At the PW6B95-D3(BJ)//ωB97X-D3(BJ) level, the gas-phase reaction Ru(EtCp)2 + C6H5OH → Ru(OC6H5)(EtCp) + EtCpH (second reactant: a molecular model of a phenolic hydroxyl; surface modeled: an oxidised carbon mask, or a resist; EtCpH: 1-ethylcyclopentadiene) (remark: not checked against measurements; the new group bends back onto the metal, which a surface may not allow) shows an enthalpy of reaction at 298 K of 225.2 kJ/mol.
At the DD-RSH-CAM level, a titanium interstitial (Tiᵢ) in aluminium antimonide (AlSb) (remark: a lower state may be missing; spin-orbit coupling matters here, and is left out; a less sure level; less sure for a partly filled d or f shell; this method missed its lab check) shows a (2+/+) double donor level above the valence band of 0.45 eV and a (2+/+) double donor level below the conduction band of 1.34 eV.
At the PBE0-D3(BJ)//ωB97X-D3(BJ) level, the gas-phase reaction e + LiCl → Cl⁺ + Li + 2e (remark: not checked against measurements) shows a thermodynamic threshold energy at 0 K of 17.60 eV.
According to DFT (LDA), monoclinic (P21/c) Hf0.5Zr0.5O2 with Sc on 6.25% of the cation sites and compensating vacancies on 1.56% of the O sites (clamped to the polar phase's (111) plane at +3% biaxial strain, in its own lowest orientation, one quasi-random Hf15Zr15Sc2O63 cell) (remark: not checked against measurements) has a mean static dielectric constant at fixed strain of 19.5, a static ε^S33 in the film frame, long axis at ~55° and twofold axis at ~55° to the film normal, normal within the obtuse monoclinic angle of 19.3, a tr(ε∞)/3 of 5.23, a lowest principal static κ at fixed strain of 16.3, an intermediate principal value of the clamped static dielectric tensor of 20.3 and a greatest principal value of the static relative permittivity tensor at zero strain change of 22.0.
At the HSE06 + Boltzmann transport with a constant relaxation time level, triplatinum tetroxide (Pt₃O₄) [#223] (r²SCAN geometry) (remark: the same calculation in r2SCAN missed its lab check on Hall coefficients for a constant mean free path) shows a 295 K ordinary Hall coeff. (low field, − for electrons, + for holes) of 2.66 ×10⁻¹⁰ m³/C.
According to rev-vdW-DF2, CH* on Si/Ti-terminated Ti₅Si₃(0001) (slab area 1.44 × 10⁻¹⁴ cm² per cell) (remark: not checked against measurements; the surface itself rearranges) has a ΔEf per adsorbate at 9.0 nm^-2 vs. CH₄(g) and H₂(g), mean of 1.14 eV.
According to r2SCAN+rVV10, the reaction AsH3(g) → AsH2* + H* (dissociative adsorption) at the two atoms of one dimer (bare Si and bare Si) on clean Si(001)-2×1 with a single P atom at the nearest non-bonded equivalent surface site (slab model with a 2.36 nm² lateral cell) (remark: this method missed its lab check on barriers; the adsorbed state is at another site) has a ΔE‡ (from the adsorbed state) of 0.64 eV.
According to r2SCAN+rVV10, SiH₄ adsorbed on the bare (111) facet of Cu (intact molecule, surface coverage 1.14 nm^-2) has a shortest Si_ads–Cu_surf bond distance of 2.36 Å, a shortest H_ads–Cu_surf bond distance of 1.61 Å and a largest-magnitude change in Si-H bond length on adsorption (signed) of 0.199 Å.
According to TASK on r2SCAN geometries, GaAs:Ge (F-43m, [Ge] = 1.4×10²¹ cm⁻³, 6.25% of the As sublattice) (regularly spaced neutral dopants, constrained to the pristine r2SCAN cell, no SO coupling) (remark: the same calculation in HSE06 missed its lab check) has an energy upshift ΔE of the fundamental absorption edge of 0.536 eV, a free-hole optical mass m_opt of 0.412 m_e and an unscreened plasma frequency of 2.14 eV.
At the ωB97X-D3(BJ) level, gaseous Ir(OH)2⁻ (triplet, anion of: dihydroxoiridium) shows a ZPVE of 0.667 eV, a lowest harmonic wavenumber ν̃_min of 146 cm-1 and a largest harmonic wavenumber of 3836 cm-1.
At the LAK level, SrRh6As4 [P-6m2] (r2SCAN structure) shows a ρλ along the a axis at constant λ of 19.0 ×10⁻¹⁶ Ω m², a product of bulk resistivity and electron mean free path for current along c, with constant mean free path of 18.5 ×10⁻¹⁶ Ω m² and a ρλ (constant λ, from direction-averaged σ) of 18.8 ×10⁻¹⁶ Ω m².
According to PBEsol ΔSCF on HSE06 geometries, a Si atom (bonded to 1 H at 1.47 Å, 1 O at 1.62 Å and 2 N at 1.74 to 1.78 Å; 1.9 Å into the amorphous Si4O5N2 from the interface) in a stack of Si4O5N2 on Si(001) (remark: atoms' shifts narrowly missed their lab check; one small model of the interface; the frozen core made Si's shifts 12% too large in test molecules; includes this model's interface dipole) has a Si 2p chemical shift from the average binding energy in the bulk-like region of the elemental Si of 2.48 eV, an initial-state Si 2p CLS (vs. Si interior average) of 0.93 eV and a core-hole screening contribution to the Si 2p shift with respect to the average line inside the elemental silicon of 1.55 eV.
At the B2GP-PLYP-D3(BJ)//ωB97X-D3(BJ) level, the gas-phase ion-pair formation e⁻ + n-C3F7OCF=CF2 → CF3CF2CFOCFCF2⁺ + F⁻ + e⁻ (parent molecule: perfluoro(propyl vinyl ether)) (remark: not checked against measurements) shows a thermodynamic threshold energy at 0 K of 9.78 eV.
At the rev-vdW-DF2 level, dissociation of adsorbed CH₂CH into CH₂C* and H* on Si-terminated TaSi₂(101̄2) (remark: not checked against measurements) shows a reaction energy E_rxn, non-interacting separate adsorbates of -0.13 eV.
According to DFT-r2SCAN, wz-AlN with a cation-site Sb concentration of 16.7% (cell and ions relaxed to zero stress, one Al₄₀Sb₈N₄₈ SQS cell, single ferroelectric domain) (remark: not checked against measurements) has a stiffness coefficient C11 of 312 GPa, a stiffness coefficient C12 of 110 GPa, a stiffness coefficient C13 of 95 GPa, a stiffness coefficient C33 of 326 GPa and a stiffness coefficient C44 of 92 GPa.
At the HSE06 on r2SCAN geometries level, an H atom (of a hydroxyl; nearest O at 0.967 and 2.70 Å; its O has Ga at 1.96 Å (which has 5 O), Ga at 2.12 Å (4 O)) at interstitial H (charge -1; as a hydroxyl; nearest metals Ga at 2.4 Å, Ga at 2.7 Å, Ga at 3.6 Å, Ga at 3.7 Å and Ga at 3.7 Å) in amorphous Ga₂O₃ (remark: such values missed their lab check, which had only other elements; a learned potential made the glass; metals trap two of the electrons, and in HSE06 such forms are almost never as stable as charge +1) shows a quadrupolar coupling C_Q(²H) of 0.308 MHz and an electric-field-gradient (EFG) asymmetry η of 0.03.
At the DFT-HSE06 level, rhodium replacing tungsten (Rh_{W}) in tungstenite (tungsten(IV) sulfide) [#194] shows a ZPL of the conduction-band-to-defect transition (initial charge state 0) of 0.88 eV, a lattice relaxation energy for electron capture by the 0 charge state of 0.14 eV, an average phonon energy for electron capture in charge state 0 of 20 meV, a lower-bound Huang-Rhys factor for capture of an electron by the defect with charge 0 of 6.8, a classical barrier for nonradiative electron capture in the 0 charge state of 1.01 eV and an Eem (radiative e⁻ capture, initial charge 0) of 0.75 eV.
According to RPBE at r2SCAN's lattice, Be on In's site next to interstitial H in zinc-blende InP [F-43m] (charge 0, C3v symmetry, local vibrational mode: the 3rd highest of 7 found about its light atoms, a bend or wag of H across its bond to P, 2-fold degenerate) (remark: further local modes may be missing) has a harmonic wavenumber for a supercell of 64 lattice sites with single-k-point sampling of 489 cm-1.
According to DD-PBE0, interstitial H in amorphous Ga-Zn oxide (Ga:Zn = 5:1) (174-atom sample no. 4, Fermi level at the conduction band minimum, against ½H2) (remark: a learned potential made the glass; the activation energy is too high, to judge by measurements) has a ΔEf(min) + ΔEm(long-range) for charge state +1 of 1.76 eV.
At the DFT-HSE06 level, a pair made of a substitutional aluminum atom and a substitutional aluminum atom (Al_{Si}–Al_{Si}) in elemental silicon (Si) (charge -1, spin 1/2, about D3d symmetry, nucleus: Si with 4 Si at 2.34 to 2.36 Å, 3.89 Å from the atom with the most spin, mean of 12 alike) (remark: the isotropic part lacks core polarization) shows a smallest-magnitude principal value of the ²⁹Si hyperfine tensor of 1.07 MHz, a ²⁹Si hyperfine parameter A2 (principal values ordered by magnitude) of 1.23 MHz and a largest-magnitude principal value of the ²⁹Si hyperfine tensor of 1.52 MHz.
According to DFT-r2SCAN, off-center C on the Zr site in Zr₄Al₃ [#191] (Wyckoff position 2e (Zr)) (remark: a host atom left its site as it relaxed) has a ΔV_rel, 189-site supercell of -13.7 Å^3, a distance from the point-defect atom to the closest aluminum atom of 2.19 Å, a Δr(C), displacement of the defect atom from the site centre of 1.40 Å and a Bader charge on the C point-defect atom of -2.41 e.
At the DFT-PBEsol level, the band of the Si-O stretch of OH bonded to Si (mixed with the motion of the slab's own bonds; one mode per cell) at the reacting site before the step O-H* + SiMe3(OEt) → O-SiMe3* + EtOH on amorphous SiO₂ with 4.1 OH/nm² (computational cell 1.5 nm² in area) (remark: such values missed their lab check in r2SCAN+rVV10; one small patch, and a learned potential made the glass; less sure, as it couples to atoms that were held) shows a band position (harmonic approximation) of 899 cm-1.
At the HSE06 on r2SCAN geometries level, an O atom (bonded to 1 In, 1 Ga and 1 Zn; 3.48 Å from the defect) at interstitial H (charge -1; as a hydroxyl; nearest metals Zn at 2.5 Å, Zn at 2.5 Å, Zn at 3.2 Å, Ga at 3.6 Å and In at 3.6 Å) in low-density amorphous InGaZnO₄ (4.75 g/cm³) (remark: such values missed their lab check; a learned potential made the glass; metals trap two of the electrons, and in HSE06 such forms are almost never as stable as charge +1) shows an oxygen-17 quadrupolar coupling C_Q of 4.91 MHz.
According to r2SCAN+rVV10, a C atom (bonded to 3 H and C; C-C 1.51 Å) of intact adsorbed acetylacetone (enol) on adsorbate-free Rh(111) (coverage 1.01 × 10¹⁴ cm⁻²) has a shortest C-H bond distance of 1.09 Å, a d_max(C–H) of 1.10 Å and a Δz above the uppermost heavy atom of the adsorbate-free surface of 3.0 Å.
According to rev-vdW-DF2 on r2SCAN+rVV10 geometries, the reaction Si-O + HCl → Si-Cl + H-O of one molecule with one Si-O bond in OSG network (SiCOH) of composition Si₂₂C₂₂O₃₃H₆₆ with as many CH3 groups as silicon atoms (representative scissile bond of 1.63 Å, attacked Si center bearing 3 O and 1 C, departing O 2-fold coordinated by Si with a bond angle of 145°) (remark: not checked against measurements; the glass is a bond-switching model) has an insertion energy of the intact molecule from the gas phase to a site beside the bond in the empty glass of -0.50 eV.
According to r2SCAN+rVV10, m-ZrO₂ (space group P21/c) with substitutional La at 6.25% and Gd at 6.25% of cation sites plus charge-compensating vacancies at 3.12% of O sites (unstressed, disorder represented by a single Zr₂₈La₂Gd₂O₆₂ quasirandom cell) has a La effective coordination number of 7.0, a mean La bond length of 2.421 Å, a Zr effective coordination number of 6.5, a mean Zr bond length of 2.139 Å, a Gd effective coordination number of 6.1 and a mean Gd bond length of 2.282 Å.
At the r2SCAN+rVV10 level, the reaction O-H* + ZnEt2 → O-ZnEt* + C2H6 (first ligand exchange) on hydroxylated monoclinic HfO2(001), with 7.6 bridging OH per nm² (1.06 nm² cell) shows a ZPE correction to the activation barrier, relative to the adsorbed state of -0.12 eV, a zero-point energy correction to the transition-state energy relative to the separated reactants of -0.09 eV, a ZPE correction to the adsorption energy of the unreacted adsorbed state of 0.03 eV and a zero-point vibrational contribution to the energy of reaction, from isolated reactants to isolated products of 0.01 eV.
According to RPBE//rev-vdW-DF2, the reaction SiF3CH3* → SiF2CH3* + F* on Si-terminated tetragonal MoSi2(112) precovered with 14.5 F per nm² (1.24 nm² cell) (remark: the surface itself rearranges; the layer rearranges into a lower form than its reference; an adsorbed state may be short-lived; the layer has a lower arrangement that the search missed; counts from the reactant's rearranged layer; the top may be too high, as its layer is in a higher form than the reactant's; may include a further rebuilding of the surface; the reactant is unbound in this method, so this means little) has a forward barrier Ea,fwd, referenced to the adsorbed reactant of 3.08 eV.
According to r2SCAN+rVV10, the reaction Si-O + H2 → Si-H + H-O of one molecule with one Si-O bond in porous organosilicate glass (SiCOH) with two methyl groups to three Si (modelled as Si27C18O45H54) (at one 1.61 Å bond picked as typical, with the attacked Si bonded to 4 O, and the leaving O to 2 Si at an angle of 143° to the bond, in the product) (remark: the glass is a bond-switching model) has an internuclear distance r between the attacked silicon and the leaving oxygen of 3.01 Å, a r(Si_attacked–H_mol) for the molecule's attacking atom of 1.46 Å, an attacking hydrogen–transferred hydrogen separation of 2.65 Å and a leaving O–transferred H separation of 0.96 Å.
At the DFT (LDA) level, orthorhombic Pca2₁ HfO₂ with Si on 6.25% of cation sites, the dopants ordered in consecutive neighbouring cation planes perpendicular to the polar phase's b axis (Pbcm-mediated uniform switching, O displaced through the metal planes, Hf₃₀Si₂O₆₄ supercell, no external stress) (remark: the same calculation in r2SCAN+rVV10 missed its lab check; real films switch at far lower fields) shows an Ec,int from the path's maximum slope, forward direction of 30.9 MV/cm and an Ec,int from the path's maximum slope, backward direction of 20.4 MV/cm.
According to LAK on r2SCAN geometries, an O atom (bonded to 2 In, 1 Ga and 1 Zn; 3.35 Å from the defect) at interstitial H (charge -1; as H on metal; nearest metals Zn at 1.6 Å, In at 2.1 Å, Ga at 2.4 Å, Ga at 3.1 Å and Ga at 3.2 Å) in amorphous mixed oxide of indium, gallium and zinc in the atomic proportions 1:3:2 (remark: such values missed their lab check; a learned potential made the glass; usually not the lowest form at this charge; includes a lasting rearrangement of the glass; the sign means little, as η is near 1) has an oxygen-17 quadrupolar coupling C_Q of -3.76 MHz.
At the scalar-relativistic ωB97M-V level, an isolated pair of neutral Zr and Au atoms (lowest electronic state found, relative to the separate atoms) (remark: not checked against measurements) shows an interaction energy at a separation of 0.35 Å of 10626.7 eV, an interaction energy at a separation of 0.4 Å of 7313.6 eV, an interaction energy at a separation of 0.45 Å of 5117.1 eV, an interaction energy at a separation of 0.5 Å of 3631.1 eV, an interaction energy at a separation of 0.6 Å of 1969.0 eV and an interaction energy at a separation of 0.7 Å of 1146.0 eV.